DFT-PBEsol predicts that a neutral Ga interstitial in Mg2Pt3Ga2 (space group R-3m) (28-atom cell, from the pure elements) has a formation energy of 0.82 eV.
DFT-HSE06 gives neutral Pt_As (5-fold site) in BaPtAuAs2 (space group #129) (30-atom supercell, elemental reference states) (remark: doubtful: it includes the strain energy of another functional's geometry) a formation energy of 1.41 eV.
rVV10 predicts that neutral V_Ge (4-fold site) in GeS (space group #38) (in the germanium-rich limit, using a cell of 24 atoms) has a formation energy of 1.52 eV.
DFT-PBEsol gives a neutral Se vacancy (5-fold site) in Ca6ZrSe8 (space group Fm-3m) (30-atom cell, from the pure elements) a formation energy of 4.16 eV.
DFT-PBEsol predicts that neutral Sc_Y in YScRhPt (space group #99) (32-atom supercell, elemental reference states) has a formation energy of -0.13 eV.
r²SCAN+rVV10 predicts that neutral Al_Ta in TaIrCoAl (space group #99) (32-atom supercell, elemental reference states) has a formation energy of 0.19 eV.
rSCAN predicts that neutral V_Ir in Ca2IrSi (space group #160) (28-atom supercell, elemental reference states) (remark: doubtful: it includes the strain energy of another functional's geometry) has a formation energy of 2.35 eV.
DFT-PBEsol gives neutral V_P (site 4 of 6) in In8P6AsSb (space group #6) (32-atom supercell, elemental reference states) a formation energy of 2.42 eV.
r²SCAN+D3(BJ) gives neutral V_S (site 1 of 4) in InGa3S4 (space group #160) (32-atom supercell, elemental reference states) a formation energy of 3.67 eV.
DFT-PBEsol predicts that neutral F_i in BiGaSe3 (space group #2) (30-atom supercell, elemental reference states) has a formation energy of -2.25 eV.
SevenNet-0 (machine-learned potential) gives a neutral Sb-on-Sc antisite in K2ScSbTe4 (space group P2/m) (32-atom cell, from the pure elements) a formation energy of 2.95 eV.
HSE06+D3(BJ) gives neutral Te_Se (site 1 of 2) in PtSeTe (space group #164) (36-atom supercell, elemental reference states) (remark: doubtful: it includes the strain energy of another functional's geometry) a formation energy of -0.19 eV.
r²SCAN+SOC predicts that neutral V_Sn (site 2 of 2) in Y8Sn5Bi (space group #82) (28-atom supercell, elemental reference states) (remark: doubtful: it includes the strain energy of another functional's geometry) has a formation energy of 3.52 eV.
DFT-PBEsol gives neutral Co_Ga (8-fold site) in FeCo4Ga3 (space group #123) (32-atom supercell, elemental reference states) (remark: doubtful) a formation energy of 1.16 eV.
DFT-PBEsol predicts that a neutral Nb vacancy in NbAuAl (space group I4mm) (27-atom cell, from the pure elements) has a formation energy of 1.62 eV.
rVV10 predicts that neutral V_Te (next to 6 Sb) in Ge3Sb2Se3Te3 (space group #1) (33-atom supercell, elemental reference states) has a formation energy of 1.14 eV.
PET-OMat-S (machine-learned potential) predicts that a neutral Co vacancy in Rb3CoH6 (space group Fm-3m) (40-atom cell, from the pure elements) has a formation energy of 2.79 eV.
r²SCAN+SOC gives neutral V_Te (next to 1 Ca, 3 Pb and 2 Sr) in SrCaPb2Te4 (space group #10) (32-atom supercell, elemental reference states) (remark: doubtful: it includes the strain energy of another functional's geometry) a formation energy of 2.90 eV.
SevenNet-0 (machine-learned potential) gives neutral V_Ru in Ru3Te8 (space group #148) (in the ruthenium-rich limit, using a cell of 33 atoms) a formation energy of 1.01 eV.
DFT-r2SCAN gives neutral V_As (site 6 of 8) in In3Ga5As8 (space group #160) (48-atom supercell, elemental reference states) (remark: doubtful: the cells may differ in a second way, such as a distortion that only some of them made, so their differences needn't come from the stated change) a formation energy of 3.55 eV.
DFT-HSE06 predicts that a neutral H interstitial in Cs2NaAsBr6 (space group Fm-3m) (30-atom cell, from the pure elements) (remark: doubtful: it includes the strain energy of another functional's geometry) has a formation energy of 2.20 eV.
DFT-PBEsol predicts that neutral Mo_Ta (next to 8 Ta) in Ta7Mo (space group #229) (in the tantalum-rich limit, using a cell of 32 atoms) has a formation energy of -0.20 eV.
DFT-r2SCAN predicts that neutral V_S (next to 2 Ta and 1 W) in a sheet of TaWS2Se2 (36-atom supercell, elemental reference states) has a formation energy of 3.03 eV.
DFT-PBEsol gives a neutral Ga vacancy (site 2 of 2) in CaGa4 (space group P-1) (25-atom cell, Ga-rich) a formation energy of 0.66 eV.
SOGGA predicts that a neutral La vacancy in LaPd4Ag2 (space group I4/mmm) (28-atom cell, from the pure elements) (remark: doubtful: it includes the strain energy of another functional's geometry) has a formation energy of 5.91 eV.
DFT-r2SCAN predicts that neutral N_i in Mg2Au4AgZn (space group #123) (32-atom supercell, elemental reference states) (remark: doubtful) has a formation energy of 2.05 eV.
DFT-PBEsol gives neutral V_N (next to 2 Al and 2 Ga) in ScGaAlN3 (space group #36) (24-atom supercell, elemental reference states) a formation energy of 4.18 eV.
DFT-PBEsol gives neutral Si_Se in a sheet of Si2Se (in the selenium-rich limit, using a cell of 24 atoms) a formation energy of 2.13 eV.
HSE06+D3(BJ) predicts that neutral O_i in Sb4Se3 (space group #166) (in the selenium-rich limit, using a cell of 28 atoms) (remark: doubtful: it includes the strain energy of another functional's geometry) has a formation energy of -0.87 eV.
DFT-r2SCAN gives a neutral Si vacancy in Zr2Cu2GeSiSb2 (space group P-4m2) (32-atom cell, from the pure elements) a formation energy of 1.53 eV.
DFT-PBEsol predicts that neutral H_i in FrLiPo (space group #129) (24-atom supercell, elemental reference states) has a formation energy of 1.81 eV.
DFT-PBEsol predicts that neutral V_F (3-fold site) in BaLaF5 (space group #15) (28-atom supercell, elemental reference states) has a formation energy of 6.36 eV.